Calculated properties

r²SCAN (our DFT code, on a learned potential's structure) predicts that a Σ5(310) grain boundary in Mo with S in hole 1 and S for its tight atom has a specific resistance of 1.653 fΩ m².

r²SCAN (VASP, four layers) gives chemisorbed O on 1 ML Tc/Pt(111) strained by -3% an O chemisorption energy at 1/4 ML of -3.67 eV and an ω⊥ of adsorbed O at θ = 1/4 ML of 508 cm⁻¹.

HSE06 (VASP, unrelaxed, k points: 2) predicts that the arsenic dopant replacing silicon at film site 11, next to 5 Ti and 2 Si atoms, in sample 6 of an amorphous Ti0.50Si0.50 contact to silicon has a segregation energy relative to the bulk of -0.21 eV and a change in n-type Schottky barrier height of -0.002 eV.

MP2 (PySCF, basis: jun-cc-pV(Q+d)Z) gives the formation of H3Si–Al(CH3)–SiH3 from Al(CH3) and H3Si–SiH3 by insertion a ΔrE of -115.87 kJ/mol.

BEEF-vdW (VASP, spin orbit: False) predicts that O* on the Pt monolayer of Pt/Ag/Pd(111) has an O chemisorption energy at 1/4 ML of -0.95 eV and an ω⊥ of adsorbed O at θ = 1/4 ML of 447 cm⁻¹.

HSE06 (our DFT code, free layers: 2, k points: 12, layers: 4) predicts that O* on the Pd monolayer of Pd/Rh/Ir(111) has an O chemisorption energy at 1/4 ML of -0.77 eV and a ΔΦ at 1/4 ML of 0.94 eV.

r²SCAN (our DFT code, on a learned potential's structure, mesh ang: 32) predicts that a (11-23) GB in Ru (configuration 2) with the two Ru atoms at the expanded and compressed sites removed has a segregation energy per defect of -1.61 eV and a grain boundary formation energy of 3.558 J/m^2.

r2SCAN predicts that a Σ = 9 (221) CSL boundary in molybdenum with the atom at the expanded site replaced by oxygen has a GB excess volume of 0.915 angstrom and a specific resistance of 1.069 fΩ m².

HSE06+SOC predicts that Sn_i in the a-Ti0.50Si0.50 layer of a contact to Si (site 1, coordination 1 Ti + 8 Si, sample 1) has a segregation energy relative to the bulk of 0 eV and a change in n-type Schottky barrier height of -0.002 eV.

kinetic Monte Carlo on BEEF-vdW (VASP) gives the O/V(110) system after a total O2 exposure of 300 L at T = 600 K an O_ads coverage of 1 ML.

r²SCAN (our DFT code, on VASP's structure) gives P_i in the a-Ti0.50Si0.50 layer of a contact to Si (site 2, coordination 3 Ti + 5 Si, sample 23) a segregation energy relative to the bulk of 0.78 eV and a change in n-type Schottky barrier height of 0.069 eV.

HSE06 (VASP, unrelaxed, k points: 2) predicts that the Ge-site Ga impurity in the amorphous overlayer of Ti0.33(Si,Ge)0.67/Si0.5Ge0.5 contact sample #3 (site #6, neighbors Ti ×3, Ge ×1, Si ×2) has a segregation energy relative to the bulk of -0.78 eV and a change in n-type Schottky barrier height of 0.048 eV.